Simulation summary

Calculations on SrTh(CN2)3 (space group R3, No. 146) with r2SCAN yield a mean Bader charge (Sr) of 1.65 e, a mean Bader charge (Th) of 2.74 e, a mean Bader charge (C) of 1.80 e and a mean Bader charge (N) of -1.63 e. With r2SCAN, we obtain for Mg2Al3MoS8 (space group R-3m, No. 166) a mean Bader charge (Mg) of 1.68 e, a mean Bader charge (Al) of 2.36 e, a mean Bader charge (Mo) of 1.46 e and a mean Bader charge (S) of -1.49 e. With r²SCAN+rVV10, we obtain for C16H14N2O (space group P21/m, No. 11) a mean Bader charge (C) of 0.19 e, a mean Bader charge (H) of 0.06 e, a mean Bader charge (O) of -1.21 e and a mean Bader charge (N) of -1.29 e. Calculations on TaCo4Au (space group F-43m, No. 216) with r2SCAN yield a mean Bader charge (Ta) of 1.35 e, a mean Bader charge (Co) of -0.13 e and a mean Bader charge (Au) of -0.82 e. With r2SCAN, we obtain for Pd2Pt6In (space group C2/m, No. 12) a mean Bader charge (Pd) of -0.05 e, a mean Bader charge (Pt) of -0.15 e and a mean Bader charge (In) of 0.98 e. Calculations on La8NSe4S3 (space group R-3m) with r²SCAN+rVV10 yield a mean Bader charge (La) of 1.55 e, a mean Bader charge (N) of -1.92 e, a mean Bader charge (Se) of -1.44 e and a mean Bader charge (S) of -1.58 e. Calculations on Li3BaTcN3 (space group R-3, No. 148) with r2SCAN yield a mean Bader charge (Li) of 0.87 e, a mean Bader charge (Ba) of 1.31 e, a mean Bader charge (Tc) of 1.07 e and a mean Bader charge (N) of -1.66 e. With r2SCAN, we obtain for Gd3Ni19B10 (space group C2/m, No. 12) a mean Bader charge (Gd) of 1.59 e, a mean Bader charge (Ni) of -0.08 e and a mean Bader charge (B) of -0.33 e. With r2SCAN, we obtain for AgMn3Sn2S8 (space group R3m, No. 160) a mean Bader charge (Ag) of 0.46 e, a mean Bader charge (Mn) of 1.31 e, a mean Bader charge (Sn) of 1.58 e and a mean Bader charge (S) of -0.94 e. With r2SCAN, we obtain for Sr2Ag12Ga5 (space group R-3m) a mean Bader charge (Sr) of 1.43 e, a mean Bader charge (Ag) of -0.27 e and a mean Bader charge (Ga) of 0.07 e. Calculations on ordered Cd0.5Zn0.5Se (space group R3m, No. 160) with r²SCAN+rVV10 yield a mean Bader charge (Cd) of 0.79 e, a mean Bader charge (Zn) of 0.84 e and a mean Bader charge (Se) of -0.82 e. Calculations on Na2Ga2SiS6 (space group Fdd2, No. 43) with r2SCAN yield a mean Bader charge (Na) of 0.88 e, a mean Bader charge (Ga) of 1.32 e, a mean Bader charge (Si) of 2.72 e and a mean Bader charge (S) of -1.19 e.